Computed values

Crystal	Space group	System	Method	Remark	Workfunction [eV]
SrCoNi2	R-3m	(11-20) surface, 8.0 Å film	r2SCAN meta-GGA	-	3.36
tetragonal ordered Hf$_{0.8}$Ti$_{0.2}$C	I4/m, no. 87	(100) surface plane, slab thickness = 7.2 Å	HSE06 hybrid DFT	-	3.74
CoNi4Cu5	C2/m	(110) surface, 10.1 Å film	HISS	doubtful	4.18
ordered Ba$_{0.5}$Sr$_{0.5}$	-	thin (10$\bar{1}$0)-oriented layer, around 11 angstroms thick, outermost barium swapped out for europium	HSE06 hybrid DFT	-	2.58